Simulation summary

According to DFT-r2SCAN, hexagonal NaMo3S3 (P63/m) has a closest Mo–S contact distance of 2.49 angstrom and a closest Na–S contact distance of 3.17 angstrom. According to DFT-r2SCAN, tetragonal SmMn2Si2 (I4/mmm) has a colour parameter L* of 76, a redness (a*) of -4, a b* of 2 and a CIELAB chroma C* of 5. According to DFT-r2SCAN, Sc2Pt2Ga3Si (Cm) has a number of electrons in occupied 4p states per Ga atom of 2.4, a Ga 4p-band center vs. EF (occupied states) of -3.82 eV, a number of electrons in occupied 3p states per Si atom of 2.9 and a Si 3p-band center vs. EF (occupied states) of -4.32 eV. According to DFT-r2SCAN, Zr2Ti4N3S3 (C2/c) has a number of electrons in occupied 4d states per Zr atom of 2.7, a Zr 4d-band center vs. EF (occupied states) of -3.87 eV, a number of electrons in occupied 3d states per Ti atom of 2.7, a Ti 3d-band center vs. EF (occupied states) of -2.99 eV, a number of electrons in occupied 2p states per N atom of 4.1 and a N 2p-band center vs. EF (occupied states) of -5.60 eV. According to DFT-r2SCAN, Ta4Nb2Si3C3 (C2/c) has a ħω_p of 4.27 eV, an RMS Fermi velocity of 5.75 ×10⁵ m/s, a product of electrical resistivity ρ and carrier mean free path λ of 16.5 ×10⁻¹⁶ Ω m², a smallest intraband plasma frequency of 3.89 eV, a Drude plasma energy (maximum over directions) of 4.92 eV and a ρ0λ along the best axis of 12.8 ×10⁻¹⁶ Ω m². At the DFT-r2SCAN level, tetragonal Ca6Al2N (I4/mmm) shows a worst-axis ρ0λ of 24.8 ×10⁻¹⁶ Ω m² and a spin polarization of the current of -36 %. At the DFT-r2SCAN level, Hf2MnCo6 (Fmmm) shows a number of electrons in occupied 5d states per Hf atom of 3.2, a Hf 5d-band center vs. EF (occupied states) of -2.68 eV, a number of electrons in occupied 3d states per Mn atom of 5.8, a Mn 3d-band center vs. EF (occupied states) of -2.45 eV, a number of electrons in occupied 3d states per Co atom of 7.8 and a Co 3d-band center vs. EF (occupied states) of -2.64 eV. At the r2SCAN+U+rVV10 shifted to the HSE06 gap level, trigonal molybdenum trichloride (MoCl3) (P-31c) shows a refractive index in the long-wavelength limit of 2.05, an electronic dielectric constant of 4.22, a real refractive index (589 nm) of 2.13, a static electronic birefringence of 0.069, an optical birefringence at 589 nm of 0.084 and an Abbe coefficient of 18. At the DFT-r2SCAN level, tetragonal WNi2Ru (P4/mmm) shows a volume per atom of 12.5 A^3/atom. According to r2SCAN+rVV10, monoclinic Sr3CaN2 (C2/m) (remark: metallic, and in good metals electrons carry most of the heat) has a Pugh's ratio B/G of 2.54, a vl of 3.70 km s⁻¹, a transverse speed of sound of 1.88 km s⁻¹, an average sound velocity of 2.11 km s⁻¹, a Debye temperature θD of 207 K and a minimum lattice contribution to the thermal conductivity of 0.45 W/m·K. According to DFT-r2SCAN, Sr4Pt2Al3 (C2/m) has a spectral width of the hyperbolic regime of 0.00 eV and a mean imaginary part of the interband dielectric function from 800 to 2500 nm of 34. According to r2SCAN with spin–orbit coupling, MoCl2 (Cmce) has a spin splitting ΔEVB of 0.00 meV, a linear spin-splitting coefficient for holes of 0.00 eV Å, a magnitude of the conduction-band spin splitting of 0.00 meV and a CB spin-splitting coefficient α of 0.00 eV Å. At the r2SCAN+rVV10 level, monoclinic CaPb2SnSe4 (P2/m) shows a hull distance of 26 meV/atom, a cohesive energy of the solid of 3.85 eV/atom, a crystal density of 6.65 g cm⁻³ and a formation enthalpy with spin-orbit coupling of -0.955 eV/atom. At the DFT-r2SCAN level, cubic HfRuZn4 (F-43m) shows a zz component of the Hf electric-field-gradient tensor in its principal axis system of 0.00 ×10²¹ V/m², a zz component of the Ru electric-field-gradient tensor in its principal axis system of 0.00 ×10²¹ V/m², a zz component of the Zn electric-field-gradient tensor in its principal axis system of -1.01 ×10²¹ V/m², an EFG asymmetry parameter η at the Zn site of 0.00, a size of the Zn NMR quadrupolar coupling CQ of 2.98 MHz and a highest Zn NQR frequency of 0.893 MHz. According to DFT-r2SCAN, tetragonal Ta3V4Sn (P4/mmm) has a number of electrons in occupied 5d states per Ta atom of 4.1, a Ta 5d-band center vs. EF (occupied states) of -2.13 eV, a number of electrons in occupied 3d states per V atom of 3.9, a V 3d-band center vs. EF (occupied states) of -1.74 eV, a number of electrons in occupied 5s states per Sn atom of 1.3 and a Sn 5s-band center vs. EF (occupied states) of -8.70 eV. According to r2SCAN+rVV10, rhombohedral AgUSe3 (R-3) has an average Bader volume per Ag atom of 19.8 Å³, an average Bader volume per U atom of 19.7 Å³ and an average Bader volume per Se atom of 30.9 Å³. At the DFT-r2SCAN level, monoclinic MnAu6Zn5 (P2/m) shows a worst-axis ρ0λ of 13.7 ×10⁻¹⁶ Ω m². According to DFT-r2SCAN, rhombohedral La3Ni8Zn (R3m) has an unscreened free-electron (Drude) plasma energy of 2.07 eV, a minimum unscreened plasma energy over polarizations of 1.53 eV, a lowest plasmon energy ħω_pl of 12.82 eV, a percentage of solar radiation absorbed by an opaque slab of 41 %, a T_vis of a 10 nm film of 20 % and a spectral width of the hyperbolic regime of 0.00 eV. According to DFT-r2SCAN, rhombohedral In6Ga3Sn (R32) has an imaginary dielectric function ε2 (interband only) at 0.5 eV of 160, an imaginary dielectric function ε2 (interband only) at 0.75 eV of 119, an imaginary dielectric function ε2 (interband only) at 1 eV of 94, an imaginary dielectric function ε2 (interband only) at 1.25 eV of 68, an imaginary dielectric function ε2 (interband only) at 1.5 eV of 46 and an imaginary dielectric function ε2 (interband only) at 2 eV of 23. At the r2SCAN+rVV10 level, monoclinic Ra6TeS5 (C2/m) shows an enthalpy of formation of -2.21 eV/atom. According to DFT-r2SCAN, tetragonal Ti2WGa (P4/mmm) has a N(EF) of 0.52 per eV per atom. According to DFT-r2SCAN, orthorhombic SrCu2Se2 (Pnma) has a volume per atom of 20.4 A^3/atom. According to DFT-r2SCAN, monoclinic La3Zn4Sn2 (C2/m) has an enthalpy of formation of -0.62 eV/atom. At the DFT-r2SCAN level, iridium-193 Mössbauer spectra of tetragonal Ti2CoIr2PdAl2 (P-4m2) shows a site-averaged isomer shift δIS (rel. to Ir metal) of 1.16 mm/s.